DFT results

At the r²SCAN level, Rb3ScTa2O8 (space group No. 164) shows a nearest neighbours (Ta–O) of 1.80 Å, a nearest neighbours (Sc–O) of 2.13 Å and a nearest neighbours (Rb–O) of 2.65 Å.
At the r²SCAN level, Ba2SrTeO6 (space group No. 225) shows a nearest neighbours (Te–O) of 1.93 Å, a nearest neighbours (Sr–O) of 2.38 Å and a nearest neighbours (Ba–O) of 3.05 Å.
At the r²SCAN+rVV10 level, IrTe2Cl (space group No. 160) shows a formation energy of -0.41 eV/atom.
According to r²SCAN, CoAlSi (space group No. 11) has a states at the Fermi level of 0.49 per eV per atom.
According to r²SCAN, Rh6Zn5Ge (space group No. 65) has an electrons per atom (filled shells, Ge 4p) of 2.9 and a band centre from the Fermi level (filled shells, Ge 4p) of -4.47 eV.
According to r²SCAN, Hf2ON2 (space group No. 1) has a bulk modulus of 224 GPa.
According to r²SCAN+rVV10, YSc2Te4 (space group No. 63) has a plasma frequency of 1.91 eV, a rms Fermi velocity of 2.64 ×10⁵ m/s, a resistivity times mean free path of 44.0 ×10⁻¹⁶ Ω m², a lowest plasma frequency of 1.24 eV, a highest plasma frequency of 2.69 eV and a resistivity times mean free path along best axis of 24.5 ×10⁻¹⁶ Ω m².
At the r²SCAN level, YMgPt4 (space group No. 216) shows a field gradient Vzz (Y) of 0.00 ×10²¹ V/m² and a field gradient Vzz (Mg) of 0.00 ×10²¹ V/m².
According to r²SCAN, Ni3Zn2Ga (space group P-3m1) has a mean Bader basin volume (Ni) of 12.0 Å³, a mean Bader basin volume (Zn) of 11.0 Å³ and a mean Bader basin volume (Ga) of 11.9 Å³.
According to r²SCAN, KYGe2O6 (space group C2/c) has a field gradient Vzz (K) of 1.79 ×10²¹ V/m², a field gradient's asymmetry (K) of 0.29, a quadrupole coupling size (K) of 2.61 MHz, a highest NQR line (K) of 1.32 MHz, a field gradient Vzz (Y) of 6.32 ×10²¹ V/m² and a field gradient's asymmetry (Y) of 0.21.
According to r²SCAN, Ce4AmN5 (space group No. 139) has a states at the Fermi level per eV per atom of its element (Ce 5d) of 0.27, a states at the Fermi level per eV per atom of its element (Ce 4f) of 1.40, a states at the Fermi level per eV per atom of its element (Am 6d) of 0.19, a states at the Fermi level per eV per atom of its element (Am 5f) of 1.07 and a states at the Fermi level per eV per atom of its element (N 2p) of 0.038.
At the r²SCAN+U level, CuMn(PO4)2 (space group No. 1) shows a nearest neighbours (P–O) of 1.50 Å, a nearest neighbours (Mn–O) of 1.83 Å and a nearest neighbours (Cu–O) of 1.91 Å.
At the r²SCAN level, Ti2RhIrAs2 (space group No. 6) shows a nearest neighbours (Rh–As) of 2.53 Å, a nearest neighbours (Ir–As) of 2.54 Å and a nearest neighbours (Ti–Rh) of 2.54 Å.
At the r²SCAN level, RaPd(IO3)4 (space group No. 1) shows a formation energy of -0.71 eV/atom.
At the r²SCAN+U level, Mn2PaO6 (space group No. 139) shows a colour CIELAB (L*) of 53, a colour CIELAB (a*) of -1, a colour CIELAB (b*) of 1 and a colour CIELAB (C*) of 1.
According to r²SCAN, Ti2PdPtSn2 (space group Pm) has a nearest neighbours (Pd–Sn) of 2.66 Å, a nearest neighbours (Ti–Pt) of 2.66 Å, a nearest neighbours (Pt–Sn) of 2.67 Å and a nearest neighbours (Ti–Pd) of 2.67 Å.
At the r²SCAN level, Mg5Ir6Sn (space group No. 65) shows a calculated band gap with spin-orbit coupling of 0.00 eV.
According to r²SCAN, Sc5MgIn2 (space group No. 38) has a nearest neighbours (Sc–In) of 3.10 Å, a nearest neighbours (Sc–Mg) of 3.13 Å and a nearest neighbours (Sc–Sc) of 3.13 Å.
At the r²SCAN level, SrBeF4 (space group No. 14) shows an elastic constant (C46) of 7.9 GPa.
According to r²SCAN, Ag2Au2Zn (space group No. 15) has an interband ε2 (0.5 eV) of 116, an interband ε2 (0.75 eV) of 52, an interband ε2 (1 eV) of 30, an interband ε2 (1.25 eV) of 23, an interband ε2 (1.5 eV) of 14 and an interband ε2 (2 eV) of 5.1.
According to r²SCAN+rVV10, AgPd2Te6 (space group No. 12) has a states at the Fermi level of 0.44 per eV per atom.
At the r²SCAN level, CuBeCr4S8 (space group No. 216) shows an interband ε2 (3 eV) of 9.4 and an interband ε2 (5 eV) of 6.3.
At the r²SCAN+U shifted to the HSE06 gap level, Li2MnBr4 (space group No. 65) shows an onset of direct absorption at 1 per μm of 5.32 eV, a calculated onset above band gap of 0.79 eV, an onset of direct absorption at 10 per μm of 5.93 eV, a direct absorption at 589 nm of 0.00 per μm and an efficiency of an ideal solar cell 0.5 μm thick by direct absorption of 0.0 %.
At the r²SCAN level, Y2Zn3Ga5 (space group No. 72) shows a nearest neighbours (Zn–Ga) of 2.38 Å and a nearest neighbours (Y–Ga) of 3.09 Å.